Computed values

formula  system  functional  remark  result
amorphous HfO2 with 6.7 OH/nm²  tris(cyclopentadienyl)lanthanum adsorbed on a full inhibitor layer of (dimethylamino)trimethylsilane (bound by SiMe3(NMe2) + H* → SiC3H9* + C2H7N; 2.5 per nm²), less one molecule per cell,, 1.19 nm² cell, gas at 10 Pa  transition-state theory on HSE06-D3(BJ)//r²SCAN+rVV10  not checked against measurements; one patch of a glass that a learned potential made; with estimated vibrations  log10 of the equilibrium fractional coverage by the intact molecule, ignoring reactions (250 °C) -1.1
clean Cu(111)  reaction Ru(PhEt)(Et-chd) → Ru(PhEt)* + Et-chd* (Ru(PhEt)(Et-chd) = (1-ethyl-1,4-cyclohexadiene)(ethylbenzene)ruthenium) at a full inhibitor layer of pyridine (bound by pyridine → C5H4N* + ½ H2; 4.7 per nm²), 1.48 nm² cell  r²SCAN+rVV10  not checked against measurements; a surface atom is drawn up, over an unknown barrier; from a constrained structure, not a true saddle; its electronic state is in doubt  transition-state energy (relative to the separated reactants) 3.47 eV; activation barrier (from the adsorbed state) 4.19 eV; shift of the transition-state energy by the inhibitor (inhibited less uninhibited surface, each at its best site) 3.75 eV
clean W(110)  reaction LaCp3 → C15H14La* + H* (by C-H scission; LaCp3 = tris(cyclopentadienyl)lanthanum) at a full inhibitor layer of aniline (bound by aniline → C6H6N* + ½ H2; 2.7 per nm²), less one molecule per cell,, 1.48 nm² cell, gas at 10 Pa  transition-state theory on optB88-vdW//r²SCAN+rVV10  not checked against measurements; with estimated vibrations  Arrhenius activation energy of the reaction from the adsorbed state (250 °C) 0.35 eV; log10 of the rate constant of the reaction from the adsorbed state in s⁻¹ (250 °C) 9.7; log10 of the reverse rate constant in s⁻¹ (250 °C) 3.6; log10 of the reaction probability per collision (250 °C) 0.0
clean Ru(0001)  reaction Hf(NMe2)4 → C8H23HfN4* + H* (by C-H scission; Hf(NMe2)4 = tetrakis(dimethylamido)hafnium) at a full inhibitor layer of (dimethylamino)dimethyl(octyl)silane (bound by SiMe2(nOct)(NMe2) → SiC12H28N* + ½ H2; 1.9 per nm²), less one molecule per cell,, 1.57 nm² cell  r²SCAN+rVV10  not checked against measurements; an unconfirmed saddle; the inhibitors move aside, over an unknown barrier; the reference layer relaxed to a lower form  transition-state energy (relative to the separated reactants) -0.52 eV; activation barrier (from the adsorbed state) 0.71 eV; shift of the transition-state energy by the inhibitor (inhibited less uninhibited surface, each at its best site) 3.05 eV
amorphous SiO2 with 4.1 OH per nm²  reaction O-H* + Mo(NMe2)4 → O-Mo(NMe2)3* + HNMe2 (Mo(NMe2)4 = tetrakis(dimethylamido)molybdenum) at a full inhibitor layer of bis(dimethylamino)dimethylsilane (bound by SiMe2(NMe2)2 + H* → SiC4H12N* + C2H7N; 2.1 per nm²), less one molecule per cell,, 1.45 nm² cell  r²SCAN+rVV10  one patch of a glass that a learned potential made; the reference layer relaxed to a lower form; the slab has a lower form  Bader charge of the reacting O atom at the transition state -1.53 e; Bader charge of the reacting H atom at the transition state 0.61 e; Bader charge of the reacting Mo atom at the transition state 1.85 e; Bader charge of the reacting N atom at the transition state -1.17 e
a-Si3N4 surface bearing 4.3 NH2 groups and 4.3 NH groups per nm²  reaction C8H18O3P* + H* → C8H18 + HO3P* at a full inhibitor layer of octylphosphonic acid (bound by OctPO3H2 + NH2* → PC8H18O3* + NH3; 4.3 per nm²), 1.16 nm² cell  transition-state theory on rev-vdW-DF2//r²SCAN+rVV10  r2SCAN+rVV10 missed its lab check on layers' densities and losses; its edge-sharing tetrahedra may be unusually reactive; one patch of a glass that a learned potential made; the slab has a lower form  Arrhenius activation energy of the forward reaction (250 °C) 2.65 eV; log10 of the rate constant of the forward reaction in s⁻¹ (250 °C) -11.9
bare TiN(100) surface  reaction Mo(CO)6 → Mo(CO)5* + CO* at a full inhibitor layer of bis(dimethylamino)dimethylsilane (bound by SiMe2(NMe2)2 → SiC4H12N* + C2H6N*; 1.1 per nm²), less one molecule per cell,, 1.78 nm² cell, gas at 10 Pa  transition-state theory on r²SCAN+rVV10  not checked against measurements; from a constrained structure, not a true saddle; its electronic state is in doubt; with estimated vibrations  Arrhenius activation energy of the reaction from the adsorbed state (250 °C) 0.29 eV; log10 of the prefactor of the reaction from the adsorbed state in s⁻¹ (250 °C) 13.1; log10 of the rate constant of the reaction from the adsorbed state in s⁻¹ (250 °C) 10.3; log10 of the reverse rate constant in s⁻¹ (250 °C) 7.9; log10 of the forward rate per site in s⁻¹, ignoring the reverse reaction (250 °C) 4.2
clean a-Al2O3 surface  reaction Ru(EtCp)2 → Ru(EtCp)* + EtCp* (Ru(EtCp)2 = bis(ethylcyclopentadienyl)ruthenium) at a full inhibitor layer of aniline (bound by aniline → C6H6N* + H*; 2.7 per nm²), less one molecule per cell,, 1.11 nm² cell, gas at 10 Pa  transition-state theory on optB88-vdW//r²SCAN+rVV10  not checked against measurements; an unconfirmed saddle; crowded by its periodic images; one patch of a glass that a learned potential made; with estimated vibrations  log10 of the rate constant of the reaction from the adsorbed state in s⁻¹ (250 °C) -25.0
clean Mo(110)  MoCl5 adsorbed on a full inhibitor layer of phenylphosphonic acid (bound by PhPO3H2 → PC6H6O3* + ½ H2; 2.0 per nm²), less one molecule per cell,, 1.54 nm² cell  transition-state theory on optB88-vdW//r²SCAN+rVV10  not checked against measurements; with estimated vibrations  Arrhenius activation energy of molecular desorption (400 °C) 6.44 eV; log10 of the rate constant of molecular desorption in s⁻¹ (250 °C) -44.0; log10 of the rate constant of molecular desorption in s⁻¹ (400 °C) -30.2; log10 of the rate constant of molecular desorption in s⁻¹ (550 °C) -21.4
bare NiAl(110)  bis(ethylcyclopentadienyl)ruthenium adsorbed, 0.92 nm² cell  r²SCAN+rVV10  crowded by its periodic images  change in the cell's dipole moment on adsorption (positive if its positive end points outward) 0.32 e Å; change in work function on adsorption -0.64 eV; zero-point correction to the adsorption energy -0.03 eV; harmonic entropy of adsorption (250 °C, 1 bar) -172 J/(mol K)